B1 SiC / PBE (remark: doubtful: it includes the strain energy of another functional's geometry) / energy relative to the P3m1 phase 742.8 meV atom⁻¹